First-principles data

1. W$_{2}$Ru$_{5}$Ir (space group I4/mmm), neutral Ru-on-W antisite (RuW), pure-element reservoirs, 32-atom supercell: PET-MAD-S 1.6 (machine-learned potential) formation energy 0.80 eV
2. Zr$_{4}$Co$_{7}$Ge$_{3}$Si$_{3}$ (space group R3m), neutral vacancy on the Co sublattice (VCo) (12-fold site), pure-element reservoirs, 34-atom supercell: r2SCAN+rVV10 (remark: doubtful: it includes the strain energy of another functional's geometry) formation energy 1.88 eV
3. Sb$_{2}$SeTe$_{2}$ (space group Pnma), neutral native Se interstitial ($\mathrm{Se_{i}}$), pure-element reservoirs, 40-atom supercell: PBEsol+D3(BJ) (remark: doubtful: it includes the strain energy of another functional's geometry) formation energy 0.11 eV
4. TaRh$_{6}$Pt$_{5}$ (space group Cmmm), neutral vacancy on the Pt sublattice (VPt) (site 2 of 3), pure-element reservoirs, 36-atom supercell: r2SCAN+SOC (remark: doubtful: it includes the strain energy of another functional's geometry) formation energy 2.16 eV
5. ZrSi3O8 (space group Cmmm), neutral Si vacancy (site 2 of 2), 24-atom cell, from the pure elements: SCAN+rVV10 (remark: doubtful: it includes the strain energy of another functional's geometry) formation energy 12.74 eV
6. Ba$_{2}$SrAu (space group P4/mmm), neutral native Au interstitial ($\mathrm{Au_{i}}$), pure-element reservoirs, 32-atom supercell: PBEsol formation energy -1.51 eV
7. HfZrCr$_{4}$ (space group F-43m), neutral Zr-on-Hf antisite (ZrHf), pure-element reservoirs, 24-atom supercell: PBEsol formation energy 0.19 eV
8. Ga$_{6}$AsSb$_{5}$ (space group C2), neutral F interstitial defect ($\mathrm{F_{i}}$), pure-element reservoirs, 36-atom supercell: r2SCAN+SOC (remark: doubtful: it includes the strain energy of another functional's geometry) formation energy -2.13 eV
9. Hf$_{10}$PtSb$_{5}$ (space group C2), neutral Sb-on-Hf antisite (SbHf) (15-fold site), pure-element reservoirs, 32-atom supercell: SCAN+rVV10 (remark: doubtful: it includes the strain energy of another functional's geometry) formation energy 1.67 eV
10. RhPt2Bi4 (space group C2/m), neutral Rh-on-Bi antisite (5-fold site), 28-atom cell, from the pure elements: PBEsol formation energy 2.33 eV
11. HfTi$_{4}$C$_{2}$N$_{3}$ (space group C2/m), neutral vacancy on the N sublattice (VN) (next to 2 Hf and 4 Ti), pure-element reservoirs, 30-atom supercell: PET-OMat-S (machine-learned potential) formation energy 2.84 eV
12. Mo$_{8}$Ga$_{40}$Ge (space group R-3), neutral vacancy on the Ga sublattice (VGa) (site 1 of 8), pure-element reservoirs, 49-atom supercell: PBEsol (remark: doubtful) formation energy 0.82 eV
13. K3TiNb2O9 (space group P-3m1), neutral Nb-on-K antisite (site 2 of 2), 30-atom cell, from the pure elements: PBEsol formation energy -1.40 eV
14. La8RuIrPt2 (space group P2/m), neutral La vacancy (next to 1 Ir and 2 Pt), 24-atom cell, from the pure elements: optB88-vdW (remark: doubtful: it includes the strain energy of another functional's geometry) formation energy 2.57 eV
15. Ba$_{4}$SrIn$_{6}$ (space group P-6m2), neutral N interstitial defect ($\mathrm{N_{i}}$), pure-element reservoirs, 33-atom supercell: PBEsol formation energy -0.69 eV
16. In$_{2}$AlPAs$_{2}$ (space group P3m1), neutral vacancy on the In sublattice (VIn) (site 3 of 4), pure-element reservoirs, 48-atom supercell: r2SCAN+D3(BJ)-ATM (remark: doubtful) formation energy 3.55 eV